compound & space group & case & functional & remark & result \\
\hline
Mn4Co3Fe & P4/mmm & - & r2SCAN meta-GGA & doubtful & longitudinal speed of sound in a polycrystal 6.065 km/s; transverse speed of sound in a polycrystal 3.534 km/s; elastic Debye temperature 515.2 K \\
MoPt4Ni3 & I4/mmm, no. 139 & P = 6 GPa & r2SCAN meta-GGA & - & density of states within about 0.2 eV of the Fermi level 1.210 states/eV per atom \\